When the band of the B-Cl stretch of Cl bonded to B (mixed with the Si-B stretch of B bonded to two Cl and Si; one mode per cell) at the reacting site after the step BCl3(g) → BCl2* + Cl* (at the two atoms of one dimer (bare Si and bare Si)) on Si (001) (2×1 phase, H-capped elsewhere) (2.4 nm² surface cell) is calculated with r2SCAN+rVV10 (remark: the product may have lower forms), the band composition (share of the assigned motion) is 51 %.